Simulation summary

compound	symmetry	system	theory	remark	result	lab value
NiO2	Fm-3m	-	MS0	doubtful: it includes the strain energy of another functional's geometry	relative total energy (P-3m1 phase taken as zero) 709.1 meV/atom	-
famatinite Cu3SbS4	I-42m	-0.5% uniaxial strain along [001]	DFT-HSE06	doubtful	calculated smallest direct gap 0.465 eV	unstrained Cu3SbS4 (famatinite, I-42m): band gap = 0.74 eV (298 K)
Au7W	I4/mmm	-	EAM (force field)	doubtful: it relaxed to a cell whose proportions differ from the given one's by over 8%	lowest zone-center optical phonon frequency (negative if imaginary) 57.06 cm^-1	-
GaCu2Mn	Fm-3m	started as I4/mmm	MACE-MPA-0 (machine-learned potential)	-	ν_VRH 0.364	-
Al3Ni2Co3Ti2	P4mm	at 2 GPa	DFT-r2SCAN	-	DOS within ~0.2 eV of E_F 0.567 states/eV per atom; spin polarization near the Fermi level 18.10 %; maximum local spin moment 1.227 Bohr magnetons	-
TlCuSe	P63/mmc	-	DFT-r2SCAN	-	ρ 8.041 g/cm^3; mean nearest-neighbour distance 2.722 angstrom; a-axis lattice constant 4.123 angstrom; average nearest-neighbor distance at the 12-coordinate Tl site 3.404 angstrom	-
TaRh5	Cmmm	+0.5% biaxial strain in the (010) plane	DFT-r2SCAN	-	DOS within ~0.2 eV of E_F 0.746 states/eV per atom; E_strain 0.962 meV/atom; average in-plane stress (tensile positive) 2.120 GPa	-
CS14	R-3m	-	DD-r2SCANH	-	calculated smallest direct gap 4.770 eV; median photon energy of the optical transitions 8.659 eV	-
Li2MgSiS4	Ama2	-	DFT-HSE06	-	calculated VBM–CBM gap 0.9 eV	-
Lu4CGa2	I4/mmm	-	DFT (LDA)	-	DOS within ~0.2 eV of E_F 0.281 states/eV per atom	-
TaLaPb2O6	R-3	-	MACE-MPA-0 (machine-learned potential)	without LO-TO splitting	ω_max(Γ) 714 cm^-1	-
Sn2AgNi5	R3m	at 2 GPa	DFT-PBEsol	-	mean atomic volume 13 A^3/atom	-